Simulation summary

With optPBE-vdW, we obtain for La2PSe [P4/mmm] an E_form of -1.90 eV per atom.
Calculations on Ta3ZrC4 [Pmmm] with hybrid DFT (HSE06) yield an E_form of -0.83 eV per atom.
With PET-MAD-S 1.6 (machine-learned potential), we obtain for Mg2Zn4Se5Te [P3] an E_form of -1.00 eV per atom.
Calculations on Sc3CoIn2 [P4/mmm] with MACE-MPA-0 (machine-learned potential) yield an E_form of -0.42 eV per atom.
With PET-OMat-S (machine-learned potential), we obtain for Sc2In2YN5 [R3m] an E_form of -1.01 eV per atom.
Calculations on RbMg4PAs2 [P4/mmm] with DFT-PBEsol yield an E_form of -0.63 eV per atom.
Calculations on Ca3Ga3Si2TaO14 [P321] with DFT (LDA) (remark: doubtful: it includes the strain energy of another functional's geometry) yield an E_form of -3.12 eV per atom.
With DFT (r2SCAN), we obtain for LaYMn2Ru2P4 [C222] an E_form of -0.96 eV per atom.
Calculations on Ga2Al2PSb3 [R3m] with hybrid DFT (HSE06) (remark: doubtful: it includes the strain energy of another functional's geometry) yield an E_form of -0.28 eV per atom.
With PET-OMat-S (machine-learned potential), we obtain for MgAgGaTe3 [Cm] an E_form of -0.47 eV per atom.
With WC, we obtain for Zn4S2SeTe [Amm2] an E_form of -0.62 eV per atom.
With DFT (r2SCAN), we obtain for Mn3ZnS2Te2 [Pm] an E_form of -0.82 eV per atom.